Within HSE06 + spin-orbit coupling, holes in Hf2Ni2GaSb (space group #122) is found to have a Seebeck coefficient at 300 K (doping 1e+18 per cm³) of 545 μV/K, a Seebeck coefficient at 300 K (doping 1e+19 per cm³) of 353 μV/K, a Seebeck coefficient at 300 K (doping 1e+20 per cm³) of 190 μV/K and a Seebeck coefficient at 300 K (doping 1e+21 per cm³) of 63 μV/K.

CB electrons in Rb2H7P3O9 (space group #2) was studied in HSE06 + spin-orbit coupling, where its Seebeck coefficient at 300 K (doping 1e+18 per cm³) equals -576 μV/K, its Seebeck coefficient at 300 K (doping 1e+19 per cm³) equals -379 μV/K, its Seebeck coefficient at 300 K (doping 1e+20 per cm³) equals -193 μV/K and its Seebeck coefficient at 300 K (doping 1e+21 per cm³) equals -46 μV/K.

Within r2SCAN + spin-orbit coupling, holes in LuNbO4 (space group #12) (remark: The holes are so heavy that they may hop rather than move in bands, which the calculation assumes) is found to have a Seebeck coefficient at 300 K (doping 1e+18 per cm³) of 789 μV/K, a Seebeck coefficient at 300 K (doping 1e+19 per cm³) of 591 μV/K, a Seebeck coefficient at 300 K (doping 1e+20 per cm³) of 392 μV/K and a Seebeck coefficient at 300 K (doping 1e+21 per cm³) of 190 μV/K.

Holes in C2H5KN3O3PS2 (space group #2) was studied in r2SCAN + spin-orbit coupling (remark: The holes are so heavy that they may hop rather than move in bands, which the calculation assumes), where its Seebeck coefficient at 300 K (doping 1e+18 per cm³) equals 709 μV/K, its Seebeck coefficient at 300 K (doping 1e+19 per cm³) equals 511 μV/K, its Seebeck coefficient at 300 K (doping 1e+20 per cm³) equals 312 μV/K and its Seebeck coefficient at 300 K (doping 1e+21 per cm³) equals 111 μV/K.